| crystal | space group | system | theory | electronic density of states near the Fermi level (within about 0.2 eV) [states/eV per atom] | largest local spin magnetic moment μ_spin [μ_B] | average in-plane stress (tensile positive) [GPa] |
|---|---|---|---|---|---|---|
| NiCo2FeB4 | #6 | -4.5% (100) biaxial strain, out-of-plane dimension fixed | PBE | 0.259 | 0.150 | -37.51 |